Simulation summary

According to r2SCAN, Fe on Cd's site at the I2 stacking fault on (0001) in cadmium(II) selenide [P6$_{3}$mc] (in the q = +1 charge state) (remark: not checked against measurements) has a dopant segregation energy at the site closest to the fault plane, taken from the side of the polar fault with the lower dopant energy, negative values meaning segregation is favored of 0.027 eV and a minimum segregation energy over sites near the planar fault, for the side of the polar fault on which the defect has the lower energy, negative if bound to the fault of 0.007 eV.